According to optB88-vdW//rev-vdW-DF2, the reaction Rh(CH2CHCHCH2)(Cp)* + H* → Rh(CH2CHCHCH2)* + CpH* on Rh(100) (remark: the same calculation in rev-vdW-DF2 missed its lab check; an adsorbate's ring lies on the surface, and has nearly left its metal; the saddle is only one stage's, and another may be higher; DFT didn't follow the whole path) has an activation barrier from the separately adsorbed reactants of 0.86 eV.